Simulation summary

SrLa$_2$Si$_6$ [P6/mmm]; r²SCAN; Sr 4d partial density of states at the Fermi level per eV per Sr atom: 0.37; La 5d partial density of states at the Fermi level per eV per La atom: 0.57; La 4f partial density of states at the Fermi level per eV per La atom: 0.23; Si 3p partial density of states at the Fermi level per eV per Si atom: 0.36
BiAuS2 [Cm]; r²SCAN+rVV10; energy above the convex hull: 69 meV/atom; cohesion energy: 3.37 eV/atom; crystallographic density D$_x$: 8.03 g/cm3; formation energy with SOC: -0.162 eV/atom
mercuric sulfide (HgS) [Pmmn]; HSE; theoretical E$_{gap}$: 0.90 eV [expt.: HgS (hexagonal, P3121): band gap 2.0 eV (300 K)]
CaPd$_2$P$_2$ [P4/mmm]; r²SCAN; density of states at the Fermi level: 0.32 per eV per atom
Ga$_2$SnTe$_4$ [Cccm]; r²SCAN+rVV10; formation energy per atom: -0.32 eV/atom
Nb$_2$Co$_2$Pd [P4/mbm]; r²SCAN; fractional change in magnetic moment per fractional change in volume: 6.39; B: 197 GPa
RaLa$_3$Ni$_2$O$_8$ [Amm2]; r²SCAN+U; electron effective mass along b: 0.16 m_0; effective mass of electrons along the crystallographic a axis: 1.2 m_0
LaAsO$_3$ [R-3m]; r²SCAN+rVV10; electron DOS effective mass: 0.89 m_0; conduction band effective density of states N$_c$ at 300 K: 2.1e+19 cm⁻³; E$_{CB2}$ − E$_{CB1}$: 0.91 eV; hole effective mass m$_h$*: 5.4 m_0; valence-band density-of-states effective mass: 15 m_0; effective valence band density of states (300 K): 1.4e+21 cm⁻³